Simulation summary

Formula	Symmetry	System	Functional	Remark	Surface energy σ [J/m2]
(0 1 0)-oriented NiBaO2 surface	Cmcm	spin polarization neglected	DFT-r2SCAN	-	0.66
(1 0 0)-oriented PdCoZr4 surface	P4/mcc	spin polarization neglected	DFT-r2SCAN	-	1.56
(-1 1 1)-oriented TaCa35N12Te18 surface	P1	-	r2SCAN+rVV10	-	0.83
(1 0 -1)-oriented MgBa2O3 surface	C2/c	-	DFT-r2SCAN	-	0.70
K2Au3	Immm	(001) surface	DFT-r2SCAN	-	0.27
(11-20)-oriented Au3Co2Hf3 surface	P-62m	-	DFT-r2SCAN	-	1.90
TaZnAl	Amm2	(010) surface	DFT-r2SCAN	-	2.10
KSbO3	Fd-3m	(110) surface	r2SCAN+rVV10	may be polar	1.52
(1 0 -1)-oriented niobium diphosphide surface	C2/m	-	DFT-r2SCAN	-	1.23
(1 1 0)-oriented AlZn2Nb surface	P4/mmm	-	DFT-r2SCAN	-	2.12
(1 3 0)-oriented RhTi3N surface	Cmcm	-	DFT-r2SCAN	-	2.11
Ni8Pd3As4	Fm-3m	(110) surface, no spin	DFT-r2SCAN	-	1.52
(1 1 0)-oriented Sn8Zn7HgAs16 surface	I-4	-	DFT-r2SCAN	-	0.75
(1 3 0)-oriented PtCuBiS2 surface	Cmc21	-	DFT-r2SCAN	-	0.43
AgMg2InSe4	Cm	(201) surface	r2SCAN+rVV10	-	0.58
(0 1 0)-oriented Ta12ScBi3O36 surface	Cm	-	DFT-r2SCAN	may be polar	1.40